{"compound": "wurtzite-type GaN with magnesium substituted on 16.7% and silicon on 16.7% of the cation sites", "system": "zero stress, single Ga32Mg8Si8N48 SQS, lowest-energy unconstrained switching path found, 48 f.u. reversed", "method": "r2SCAN+rVV10", "volume per cation site (at the transition state) [Å³]": 22.75, "c/a ratio (at the transition state)": 1.633, "calculated band gap (at the transition state) [eV]": 2.17}
{"compound": "Al0.67Sc0.33N:Hf with compensating cation vacancies, layered hexagonal with the layers fixed flat, cation-site fractions 12.5% Hf and 4.17% vacant", "system": "fully relaxed, single Al24Sc16Hf6N48 SQS", "method": "r2SCAN+rVV10", "volume per cation site [Å³]": 23.05, "c/a ratio": 1.251}